Computed values

Calculations on ZrO2 in the antipolar Pbca structure with a cation-site Ce doping level of 6.25% (in-plane cell vectors of the polar phase's (001) plane scaled by +3% biaxial strain, own orientation of lowest energy, one special quasi-random Zr30Ce2O64 cell) with HSE06 on r2SCAN+rVV10 geometries (remark: not checked against measurements) yield a calculated band gap (counting any defect levels) of 3.95 eV.

With HSE06 on r2SCAN+rVV10 geometries, we obtain for cation-codoped polar orthorhombic HfO2 containing La (6.25% of cation sites) and V (6.25% of cation sites) (zero stress, one Hf28La2V2O64 SQS supercell, coherent switching, oxygen moving across the cation planes, Pbcm pathway) a calculated band gap (at the transition state) of 3.06 eV.

With HSE06 on r2SCAN+rVV10 geometries, we obtain for (Mg, Si) co-doped layered hexagonal Al0.67Sc0.33N with 8.33% Mg and 8.33% Si on the cation sites, layers held flat (zero stress, one Al24Sc16Si4Mg4N48 special quasirandom structure (SQS)) (remark: this method missed its lab check) a calculated band gap (counting any defect levels) of 2.74 eV.

Calculations on 1L TaOBrI (NbOI2 prototype) with alternating Br and I bridges and Br-bridged metal dimers (initialized with a polar distortion and relaxed) with LDA (remark: not checked against measurements; it has no polar well) yield a calculated band gap of 0.79 eV.

Calculations on cation-codoped polar orthorhombic HfO2 containing Y (6.25% of cation sites) and Nb (6.25% of cation sites) ((001)-oriented film at -2% epitaxial strain, biaxial, one Hf28Y2Nb2O64 special quasirandom structure, uniform switching through the t-phase) with HSE06 on r2SCAN+rVV10 geometries yield a calculated band gap (at the transition state) of 4.79 eV.

With LDA, we obtain for (Mg, Ti) co-doped layered hexagonal Al0.67Sc0.33N with 4.17% Mg and 4.17% Ti on the cation sites, layers held flat (zero stress, one Al28Sc16Ti2Mg2N48 special quasirandom structure (SQS)) (remark: the same calculation in HSE06 missed its lab check) a calculated band gap (counting any defect levels) of 1.02 eV.

Calculations on cation-codoped polar orthorhombic ZrO2 containing Ca (3.12% of cation sites) and Nb (6.25% of cation sites) (stress-free, single Zr29Nb2CaO64 special quasirandom structure, collective polarization reversal through the nonpolar tetragonal intermediate) with HSE06 on r2SCAN+rVV10 geometries yield a calculated band gap (at the transition state) of 4.84 eV.

Calculations on barium- and niobium-codoped HfO2, space group Pbcn (No. 60), cation-site fractions 6.25% Ba and 12.5% Nb (zero stress, one Hf26Nb4Ba2O64 special quasirandom structure (SQS)) with HSE06 on r2SCAN+rVV10 geometries (remark: not checked against measurements) yield a calculated band gap (counting any defect levels) of 4.51 eV.